Calculated properties

- amorphous InGaZnO4, O atom (neighbours Ga at 1.81 Å (which has 4 O), Zn at 1.97 Å (5 O), In at 2.10 Å (4 O); 3.81 Å from the defect) at interstitial H (charge -1; as H on metal; nearest metals Ga at 1.8 Å, In at 2.0 Å, Zn at 2.3 Å, Ga at 2.9 Å and In at 3.2 Å): r²SCAN ΔSCF (remark: not checked against measurements; a learned potential made the glass; usually not the lowest form at this charge; includes a lasting rearrangement of the glass; without the cell's charged background, about 0.2 eV higher per unit of positive charge) ΔBE(O 1s) relative to the O mean in the defect-free film -0.10 eV
- monoclinic HfO2 [P21/c], (W_Hf + V_Hf) complex, charge -2, atom: O with 2 Hf at 1.93 to 2.00 Å, 2.1 Å from the defect: r²SCAN ΔSCF (remark: such values missed their lab check) O 1s BE shift referenced to the same crystallographic site in the pristine host -1.46 eV, O 1s BE shift referenced to the mean over O sites in the pristine host -1.70 eV, initial-state term of ΔEB(O 1s) (defective minus perfect crystal, same site) -1.32 eV, final-state contribution to the O 1s core-level shift relative to the same site in the perfect crystal -0.14 eV
- SiO2 on (111)-oriented Si, O atom (bonded to 2 Si at 1.60 to 1.75 Å with an angle of 116°; 2.3 Å from the defect's centre; 1.0 Å into the amorphous SiO2 from the interface) at interstitial H (charge -1; 0.6 Å into the amorphous SiO2 from the interface) in a stack: r²SCAN ΔSCF on HSE06 geometries (remark: atoms' shifts narrowly missed their lab check; one small model of the interface) ΔEB(O 1s) referenced to the average line position inside the a-SiO2 layer without the defect -2.42 eV
- OH-terminated amorphous SiO2 (4.1 OH nm⁻²), O atom (in a molecule with no bond to the surface; bonded to C; accepting 2 H bonds from O) of intact adsorbed acetic acid, coverage 0.69 × 10¹⁴ cm⁻²: HSE06 ΔSCF on r²SCAN+rVV10 geometries (remark: not checked against measurements; one small patch, and a learned potential made the glass; the surface is metastable, as it has a lower form) ΔEB(O 1s) relative to C-bonded O in AcOH gas 0.14 eV
- zincite (ZnO), (H_i + H_i) complex, charge 0, atom: O with 4 Zn at 1.96 to 2.01 Å, 2.2 Å from the defect: PBEsol ΔSCF on r²SCAN geometries (remark: such values missed their lab check) O 1s core-level binding energy shift from the defect-free crystal -0.14 eV
- clean (0001) surface of ruthenium, O atom (in C8H10ORu; bonded to C, and to Ru of the surface) of reacted RuCpEt(CO)2 (split into C8H10ORu (on Ru) and CO (on Ru)), coverage 0.99 × 10¹⁴ cm⁻²: RPBE ΔSCF on r²SCAN+rVV10 geometries (remark: not checked against measurements; other products may be lower) core-level O 1s binding-energy shift (relative to O bonded to C in gaseous RuCpEt(CO)2, after adding the adsorbate-free surface's work function) -2.41 eV
- amorphous HfO2 film on amorphous Al2O3, O atom (bonded to 3 Hf at 2.06 to 2.15 Å; 0.7 Å into the amorphous HfO2 from the interface) in a stack: HSE06 ΔSCF (remark: atoms' shifts narrowly missed their lab check; one small model of the interface) O 1s chemical shift from the average binding energy in the bulk-like region of the amorphous HfO2 0.07 eV
- amorphous oxide with a metal composition of In:Ga:Zn = 3:1:2, O atom (of a hydroxyl; neighbours Zn at 1.94 Å (which has 4 O), Zn at 2.11 Å (4 O), In at 2.30 Å (6 O); H at 0.975 Å; 0.98 Å from the defect) at interstitial H (charge +1; as a hydroxyl; nearest metals Zn at 2.3 Å, Zn at 2.5 Å, Zn at 2.5 Å, In at 2.6 Å and In at 2.7 Å): LAK ΔSCF on r²SCAN geometries (remark: a learned potential made the glass; without the cell's charged background, about 0.2 eV higher per unit of positive charge) ΔBE(O 1s) relative to the O mean in the defect-free film 2.11 eV
- amorphous gallium zinc oxide with an atomic Ga:Zn ratio of 1:1, O atom (neighbours Ga at 1.84 Å (which has 4 O), Ga at 1.96 Å (5 O), Zn at 2.02 Å (4 O); 1.92 Å from the defect) at an O vacancy (charge +2; the missing O was bonded to 2 Ga and 1 Zn; nearest metals Ga at 1.9 Å, Ga at 2.0 Å, Zn at 2.2 Å, Zn at 3.1 Å and Ga at 3.2 Å): HSE06 ΔSCF on r²SCAN geometries (remark: not checked against measurements; a learned potential made the glass; without the cell's charged background, about 0.2 eV higher per unit of positive charge) ΔBE(O 1s) relative to the O mean in the defect-free film 0.29 eV
- amorphous Al2O3 film on amorphous InGaZn4O7, O atom (bonded to 3 Zn at 1.91 to 2.06 Å and 1 In at 2.15 Å; 4.7 Å from the defect's centre; 2.8 Å into the amorphous InGaZn4O7 from the interface) at Si on Zn's site with added H (charge +1; 2.6 Å into the amorphous InGaZn4O7 from the interface) in a stack: r²SCAN ΔSCF on HSE06 geometries (remark: atoms' shifts narrowly missed their lab check; one small model of the interface; includes a wider rearrangement of the stack) O 1s core-level shift relative to the same atom in the defect-free structure 0.33 eV
- amorphous oxide with a metal composition of In:Ga:Zn = 4:2:3, hydroxyl's O at interstitial H (charge +1): HSE06 ΔSCF on r²SCAN geometries (remark: a learned potential made the glass; without the cell's charged background, about 0.2 eV higher per unit of positive charge; some sites aren't minima in HSE06; some sites include a lasting rearrangement of the glass) average O 1s chemical shift from the mean oxygen binding energy in the defect-free film (23 sites) 1.39 eV, Eb(O 1s, lowest of 23 sites) − Eb(O 1s, defect-free film mean) 0.62 eV, O 1s chemical shift with respect to the average O 1s binding energy in the defect-free film, highest of 23 sites 1.98 eV, relative O 1s binding energy (O mean in the defect-free film set to zero), mean across the 6 sites with 2 In + 1 Zn coordination 1.34 eV, mean O 1s core-level binding-energy shift over the 3 sites bonded to 3 In (relative to the O mean in the defect-free film) 1.53 eV, relative O 1s binding energy (O mean in the defect-free film set to zero), mean across the 6 sites with 1 In + 2 Zn coordination 1.60 eV
- amorphous oxide with a metal composition of In:Ga:Zn = 5:1:3, O atom (neighbours Ga at 1.85 Å (which has 4 O), Zn at 1.97 Å (4 O), In at 2.11 Å (5 O), Zn at 2.46 Å (3 O); 3.19 Å from the defect) at an O vacancy (charge 0; the missing O was bonded to 2 In and 2 Zn; nearest metals Zn at 1.7 Å, Zn at 1.8 Å, In at 2.4 Å, In at 2.7 Å and Zn at 2.7 Å): HSE06 ΔSCF on r²SCAN geometries (remark: not checked against measurements; a learned potential made the glass) ΔBE(O 1s) relative to the O mean in the defect-free film 0.34 eV